Calculated properties

RPBE ΔSCF on r2SCAN+rVV10 geometries predicts that a Cl atom (in Cl3Nb; bonded to Nb, and to Si of the surface; Cl-Nb 2.54 Å, Cl-surface Si 2.28 Å) of reacted NbCl5 (split into Cl3Nb (on Ni and Si), Cl (on Si) and Cl (on Ni and Si)) on bare (010) surface of NiSi (space group Pnma, b < a and b < c) (coverage 0.89 × 10¹⁴ cm⁻²) (remark: not checked against measurements; the thin slab distorts; the surface is metastable, as it has a lower form; other products may be lower) has a ΔE$_B$(Cl 2p3/2) + Φ(adsorbate-free surface), relative to the average over 5 Cl bonded to Nb in gaseous NbCl$_5$ of -2.30 eV.
r²SCAN predicts that interstitial Si in luzonite Ga3AlAs4 (P-43m) (an ordered alloy) has a net atomic charge of Si from Bader analysis, defect charge state +2 of 0.35 e, a net atomic charge of Si from Bader analysis, defect charge state 0 of 0.28 e and a net atomic charge of Si from Bader analysis, defect charge state -2 of 0.42 e.
r²SCAN gives a calcium atom occupying an yttrium lattice site paired with a silicon atom occupying an yttrium lattice site in cubic yttrium sesquioxide (C1 geometry, q = +1) a mean Si–O distance (defect Si to 4 O neighbours) of 1.681 angstrom and a net μ$_{spin}$ of 1 μB.
r2SCAN molecular dynamics predicts that a recoiling Al atom in AlF3 (α-AlF3 structure, bonded to 6 F, 176-atom cell at 0 K, kicked along [1 -0.81 -0.19 0.09], 38° from pointing at a bonded neighbour, on a line that passes 1.0 Å from the F atom 3.4 Å ahead, one trajectory after a recoil of 42.8 eV) has a distance between the recoiling atom and its original site 3.22 fs into the recoil of 0.55 angstrom, a distance between the recoiling atom and its original site 5.18 fs into the recoil of 0.87 angstrom, a distance between the recoiling atom and its original site 7.28 fs into the recoil of 1.16 angstrom, a distance between the recoiling atom and its original site 11.25 fs into the recoil of 1.68 angstrom, a distance between the recoiling atom and its original site 16.51 fs into the recoil of 2.31 angstrom and a distance between the recoiling atom and its original site 23.74 fs into the recoil of 2.94 angstrom.
r²SCAN predicts that a Ga atom (bonded to 4 O at 1.85 to 1.92 Å) in amorphous phase of In-Ga-Zn-O with 1:3:6 cation stoichiometry (defect-free quenched configuration #6) (remark: such values missed their lab check; a learned potential made the glass) has a C_Q (e²qQ/h) of ⁷¹Ga of 21.9 MHz and a quadrupole asymmetry parameter η of 0.61.
RPBE + dilute-defect thermodynamics with r2SCAN vibrations gives Al on Pd's site paired with interstitial Pd in PdAl (P213) (lowest such form found) (remark: not checked against measurements) a log10 of the equilibrium defect concentration per lattice site at 400 °C in the stoichiometric crystal of -22.4, a log10 of the equilibrium defect concentration per lattice site at 400 °C with 0.2 at.% excess Al of -18.8 and a log10 of the equilibrium defect concentration per lattice site at 400 °C with 0.2 at.% excess Pd of -26.0.
harmonic transition-state theory on rev-vdW-DF2 gives the surface reaction CHCHCCHO* + O* ⟶ CHCHCCO* + OH* on the Rh(100) slab (remark: this method missed its lab check on barriers) a log10 of the forward rate coefficient in s⁻¹ per surface site at 200 °C, for unit coverages of the reactants of -2.2, a log10 of the forward rate coefficient in s⁻¹ per surface site at 300 °C, for unit coverages of the reactants of 0.5, a log10 of the forward rate coefficient in s⁻¹ per surface site at 400 °C, for unit coverages of the reactants of 2.3 and a log₁₀(k_−1/s⁻¹), reverse step, per site with θ = 1 for each reacting adsorbate, T = 300 °C of 0.8.
r2SCAN+rVV10 gives the band of the C-H stretch of CH3 bonded to N (the highest in wavenumber of 3 such; 3 modes per cell) at the reacting site after the step O-H* + Hf(NMe2)4 → O-Hf(NMe2)3* + HNMe2 on hydroxylated MgO(111), with 13.1 bridging OH per nm² (supercell cross-section 0.9 nm²) (remark: such values missed their lab check in r2SCAN+rVV10; the product may have lower forms) an intensity-weighted ⟨ν̃_harm⟩ of 3072 cm^-1, a band position with Morse anharmonic correction of 2944 cm^-1 and a harmonic wavenumber after deuteration (H → D) of 2268 cm^-1.